Simulation summary

Task: estimate the r²SCAN result for SrCuInSe3 (space group P21/m).
Answer: lowest optical phonon at the zone centre (negative if imaginary) 45.37 cm⁻¹, mean lattice thermal conductivity at 300 K 1.308 W/(m K) and mean lattice thermal conductivity at 300 K with a single isotope of each element 1.311 W/(m K)

Q: What does r²SCAN give for lead monoxide (space group P6_3/mmc) (on the lattice of BaO)?
A: The lowest optical phonon at the zone centre (negative if imaginary) is -220.4 cm⁻¹.

Task: estimate the LDA result for L12 HfPt3 (space group Pm-3m) (-0.75% biaxial strain in the (001) plane).
Answer: lowest optical phonon at the zone centre (negative if imaginary) 118.7 cm⁻¹

Task: estimate the PBEsol result for KNaS (space group Pnma) (on the lattice of KCuS).
Answer: lowest optical phonon at the zone centre (negative if imaginary) -130.4 cm⁻¹

Task: estimate the HSE06 result for KMg4P3 (space group R-3m).
Answer: lowest optical phonon at the zone centre (negative if imaginary) 93.08 cm⁻¹

Task: estimate the r²SCAN+D3(BJ) result for Hf4S5Te3 (space group Pm) (+1.6% uniaxial strain along [100]).
Answer: lowest optical phonon at the zone centre (negative if imaginary) 17.27 cm⁻¹

Task: estimate the PBEsol result for Mg2Zn2S3Te (space group Cmmm).
Answer: lowest optical phonon at the zone centre (negative if imaginary) -112.9 cm⁻¹

Task: estimate the r²SCAN result for MoPt2Ni (space group P4/mmm) (remark: doubtful: differences from other cells or methods may come from unequal k-meshes, smearings or other settings).
Answer: lowest optical phonon at the zone centre (negative if imaginary) 93.12 cm⁻¹

Q: What does HSE06 give for ordered Hg0.2Zn0.8Se0.2Te0.8 (space group Cm) (+0.75% biaxial strain in the (001) plane)?
A: The lowest optical phonon at the zone centre (negative if imaginary) is 30.41 cm⁻¹.

Task: estimate the r²SCAN result for In5AlAs3P3 (space group P3m1).
Answer: lowest optical phonon at the zone centre (negative if imaginary) 32.42 cm⁻¹

Q: What does r²SCAN give for Ca2SnSe3 (space group P-3m1)?
A: The lowest optical phonon at the zone centre (negative if imaginary) is 47.81 cm⁻¹, the mean lattice thermal conductivity at 300 K is 1.517 W/(m K), the lattice thermal conductivity across the c axis at 300 K is 1.564 W/(m K), the lattice thermal conductivity along the c axis at 300 K is 1.423 W/(m K) and the mean lattice thermal conductivity at 300 K with a single isotope of each element is 1.531 W/(m K).

Task: estimate the rigid-ion Morse (force field) result for magnesium orthogermanate (space group I-42m) (remark: doubtful: it relaxed to a cell whose proportions differ from the given one's by over 8%).
Answer: lowest optical phonon at the zone centre (negative if imaginary) 227.2 cm⁻¹

Task: estimate the r²SCAN+D3(BJ)-ATM result for titania-II (+2.4% uniaxial strain along [010]).
Answer: lowest optical phonon at the zone centre (negative if imaginary) 148.1 cm⁻¹, mean electronic relative permittivity 6.622 and long-wavelength refractive index (mean over directions) 2.573
When unstrained TiO2 (anatase, I41/amd) is measured, the refractive index is 2.6 (at 589 nm, single listed index). When unstrained TiO2 (rutile, P42/mnm) is measured, the electronic permittivity is 7 (single crystal, direction not clearly stated).

Task: estimate the HSE06 result for VCr2SiC4 (space group P3m1).
Answer: lowest optical phonon at the zone centre (negative if imaginary) 119.6 cm⁻¹

Q: What does PET-OMat-S (machine-learned potential) give for Ca2Pd3Si (space group R-3m) (+2% biaxial strain in the (11-20) plane, other dimensions held)?
A: The lowest optical phonon at the zone centre (negative if imaginary) is 78.28 cm⁻¹.

Q: What does PBEsol give for fct CoPt (+2% uniaxial strain along [001], other dimensions held)?
A: The lowest optical phonon at the zone centre (negative if imaginary) is 151.1 cm⁻¹.